Simulation summary

r2SCAN+rVV10 predicts that one Si atom on free-standing monolayer h-BN with a four-atom hole (one N and its three neighbours) whose 6 rim atoms are replaced by O (at its landing spot on the sheet) has a distance from the sheet's mid-plane of 1.31 Å, a Bader charge of Si of 0.99 e, a shortest distance from the guest Si to the sheet's O of 1.88 Å, a shortest distance from the guest Si to the sheet's B of 2.06 Å and a largest displacement of an atom of the sheet of 0.54 Å.